Simulation summary

Q: What does r2SCAN+SOC give for Sb substituting for P in LaRhP [I41md] (1 in 10)?
A: The density of states N(E) averaged over approximately EF ± 0.4 eV is 0.547 states/eV per atom.

Task: estimate the Stillinger-Weber (force field) result for Cd2Hg4Zn6Te5Se7 [C2].
Answer: mean atomic volume 28 A^3/atom

Task: estimate the SevenNet-l3i5 (machine-learned potential) result for BaMgAg [P4/nmm].
Answer: G_Hill 8.01 GPa, Young's modulus (Voigt–Reuss–Hill average) 21.24 GPa, C11 32.20 GPa, C12 12.45 GPa, C13 16.69 GPa and C33 27.61 GPa

Task: estimate the sX-LDA result for a (100) film of ordered Cs0.6Rb0.4I (≈8-Å-thick layer, film plane {211} in the underlying cubic frame, outermost Cs exchanged for Tl).
Answer: electron affinity 3.4 eV

Q: What does AM05 give for Hg substituting for Au in Pd2AuZn [P4/mmm] (1 in 8) (remark: doubtful: it includes the strain energy of another functional's geometry)?
A: The substitutional energy is -0.3 eV.

Task: estimate the r2SCAN+D4 result for a carbon dopant on a nitrogen site (C_N) (site 1 of 5) in Ga8N5P3 [P3m1] (1 in every 15 substituted).
Answer: substitutional energy 1.8 eV

Q: What does r2SCAN+rVV10 give for Ir substituting for Ge in GeAs2Te4 [R-3m] (1 in 4)?
A: The lattice constant a is 4.076 Å, the length of lattice vector c is 39.95 Å, the average distance from the dopant site to its 6 nearest neighbors is 2.692 Å and the atomic volume change ΔΩ/Ω0 is -1.405 %.

Task: estimate the HSE result for PbZrO3 [Imma].
Answer: calculated largest energy gap near the Fermi level 3.132 eV and calculated ε(lowest unoccupied) − ε(highest occupied) 3.132 eV

Task: estimate the TPSS result for a neutral calcium-on-magnesium antisite defect (Ca_Mg) in Ca2Mg6Y [P6/mmm] (27-atom supercell).
Answer: density of states N(E) averaged over approximately EF ± 0.4 eV 0.863 states/eV per atom

Task: estimate the r²SCAN result for the (110) surface of V3Ru2 [P4/mmm] (4.2 Å film).
Answer: work function 4.7 eV

Task: estimate the GGA-PBEsol result for a neutral Pt vacancy (12-fold site) in Pt5AlSi [P4/mmm] (28-atom cell, from the pure elements) (remark: doubtful).
Answer: formation energy E_f 1.3 eV

Q: What does GGA-PBEsol give for a neutral tellurium vacancy (V_Te) (site 7 of 9) in a sheet of Hf4ZrSTe9 (30-atom cell, μi = μi(pure element))?
A: The formation energy E_f is 2.6 eV.

Task: estimate the HLE17 result for the (010) surface of Au2GeBi2 [P-1] (12.0 Å film).
Answer: density of states N(E) averaged over approximately EF ± 0.2 eV 0.446 states/eV per atom

Q: What does MACE-MPA-0 (machine-learned potential) give for a neutral tantalum vacancy (V_Ta) in FeTa2S6 [C2/m] (27-atom cell, μi = μi(pure element)) (remark: doubtful: it includes the strain energy of another functional's geometry)?
A: The formation energy E_f is 5.6 eV.

Task: estimate the WC result for CsKLaBiSe4 [P2/m].
Answer: mixing enthalpy with respect to P2/m Cs2LaBiSe4 and P2/m K2LaBiSe4 19.06 meV/atom

Q: What does PBEsol+DMFT give for Cs2LaRuO6 [I4/mmm]?
A: The largest long-lived d-shell local moment in the paramagnetic state is 0.518 μB, the instantaneous d-shell moment (maximum over sites) is 1.763 μB and the m*/m_band is 1.278.

Task: estimate the LDA result for Ni2GaGeO6 [R3].
Answer: density of states N(E) averaged over approximately EF ± 0.4 eV 0.276 states/eV per atom, degree of spin polarisation around EF 67.50 % and largest atomic spin magnetic moment 1.169 μB

Q: What does r²SCAN give for Zr5NiZn4 [P4/mmm]?
A: The formation energy per atom is -0.3 eV per atom.

Task: estimate the r2SCAN+SOC result for the HfZrTi2As2 (100) surface [I4mm] (5.6 Å thick film) (remark: doubtful: it includes the strain energy of another functional's geometry).
Answer: surface formation energy 2.0 J/m²

Q: What does r²SCAN give for the HfPtSi2 (010) surface [Pmn2_1] (11.4 Å thick film)?
A: The work function is 3.9 eV.

Q: What does HSE give for the (010) surface of Au3GaSn [P21/m] (6.3 Å film)?
A: The calculated energy band gap is 0.0 eV.

Task: estimate the LDA result for a neutral Ge vacancy in CdIn2GeN4 [I-42m] (32-atom cell).
Answer: total magnetic moment per cell 3.926 μB and largest atomic spin magnetic moment 0.820 μB

Task: estimate the HSE result for a (11-20) film of ZrAuGa (ca. 9 Å thick).
Answer: work function 4.5 eV

Q: What does HSE give for La6InPbGe [P-6]?
A: The density of states N(E) averaged over approximately EF ± 0.4 eV is 0.938 states/eV per atom, the G_Hill is 16.02 GPa, the Young's modulus (Voigt–Reuss–Hill average) is 42.95 GPa, the maximum zone-centre vibrational frequency of the computational cell is 160.4 1/cm, the mixing enthalpy with respect to P-62m La6InGe2 and P-62m La6InPb2 is 1.563 meV/atom and the Poisson's ratio (Hill) is 0.340.